Simulation summary

According to r2SCAN-L, Pb substituting for Mo in MoPt2 [Cmcm] (1 in 12) (remark: doubtful: it includes the strain energy of another functional's geometry) has an energy of substitution of 2.13 eV.
According to PET-OMat-S+D3(BJ) (machine-learned potential), the point defect Ta(Ag) in tetragonal InAgSe₂ (1 in every 8 substituted) has an energy of substitution of 2.07 eV.
At the BEEF-vdW level, Si₅C [Cmc2₁] shows an electronic DOS in a window of about ±0.4 eV centered on the Fermi energy of 0.073 states/eV per atom.
According to DFT-HSE06, a (10-10) film of Sc3RhAl3Sn2 (about 12 Å thick (on the ordered crystal's own axes), with Lu for the outermost Sc) has a work function Φ of 3.53 eV.
At the r2SCAN+SOC level, the point defect v(Nb)⁰ (next to 6 Mo, 6 Nb and 2 W) in Mo₅W₂Nb₅ [C2/m] (supercell of 36 atoms) shows an electronic DOS in a window of about ±0.4 eV centered on the Fermi energy of 0.661 states/eV per atom.
According to DFT-HSE06, HfCaO₃(11-20) [R-3] (11.0 Å thick film) has a CBM depth below vacuum of 1.73 eV.
At the DFT-HSE06 level, NiK₂F₆(110) [Fm-3m] (8.6 Å thick film) shows a surface formation energy of 0.19 J/m^2.
According to DFT-HSE06, MnCo4Te6 [R-3] (remark: not the ground state) has a magnetization M of 0.70 μB per atom.
At the AM05 level, AlAg₂(100) [P4/nmm] (10.0 Å thick film) shows a computed band gap Eg of 0.00 eV.
According to AM05, the point defect v(Al)⁰ (next to 6 Al, 4 Pt and 4 Ru) in Al₄Pt₂RhRu [P4mm] (32-site supercell, all Δμ = 0 relative to the elemental phases) (remark: doubtful: it includes the strain energy of another functional's geometry) has an E_form of 3.33 eV.
At the DFT-HSE06 level, monoclinic MoZnO₄(110) (7.2 Å thick film) shows a computed band gap Eg of 4.10 eV. In the lab, bulk MoZnO4 (wolframite, P2/c) shows a band gap of 3.22 eV.
At the DFT-PBEsol level, CoS₂Cl₂ [C2/m] shows a harmonic mean of the directional hole effective masses of 0.898 mₑ.
At the DFT-HSE06 level, BiZnFr(11-20) [P-6m2] (11.7 Å thick film) shows a computed smallest direct gap of 0.930 eV.
At the DFT-r2SCAN level, the point defect v(Ga)⁰ in GaPtIrMn [I-4m2] (32-site supercell, all Δμ = 0 relative to the elemental phases) shows an E_form of 2.64 eV.
According to DFT-r2SCAN, TlPO₃(001) [P2₁/c] (6.0 Å thick film) has a computed band gap Eg of 4.65 eV.
At the DFT-PBEsol level, the point defect Co(Cu) (site 4 of 4) in Al₄Cu₄Mo₃ [Cm] (1 in every 12 substituted) shows an electronic DOS in a window of about ±0.4 eV centered on the Fermi energy of 0.558 states/eV per atom.
At the DFT-PBEsol level, the point defect Ta(Ir)⁰ (next to 10 Ir and 2 Ta) in Ir₇Ta [Fm-3m] (supercell of 32 atoms) shows an electronic DOS in a window of about ±0.4 eV centered on the Fermi energy of 0.742 states/eV per atom.
According to DFT-r2SCAN, In4GaP3As2 [Imm2] has a formation energy of -0.38 eV per atom.
According to r2SCAN+rVV10, the (11-20) surface of Ni2AuSn2 [P3m1] (6.4 Å film) (remark: doubtful) has an electronic DOS in a window of about ±0.2 eV centered on the Fermi energy of 0.586 states/eV per atom.
At the sX-LDA level, the point defect Sb(Hg) in wurtzite-stannite HgCu₂SiS₄ (1 in every 4 substituted) shows a computed widest DOS gap near the Fermi level EF of 0.823 eV, a computed energy gap between occupied and unoccupied states of 0.607 eV, a total spin magnetic moment of the cell of 1 μ_B and a largest atomic spin magnetic moment of 0.547 μ_B.
At the DFT-PBEsol level, the (010) surface of ScNbP [Pnma] (5.3 Å film) shows a surface formation energy of 2.29 J/m^2.
According to DFT-r2SCAN, NiNbGe(100) [Pnma] (6.2 Å thick film) has a work function Φ of 4.77 eV.
At the DFT-HSE06 level, the point defect Sn(Si) in Ti₂WC₂Si [P6₃/mmc] (1 in every 8 substituted) shows an energy of substitution of 0.65 eV.
At the PET-MAD-S 1.6 (machine-learned potential) level, a neutral Nb-on-W antisite in TaNb2WP4 [Pmm2] (32-atom cell, from the pure elements) shows an E_form of -1.39 eV.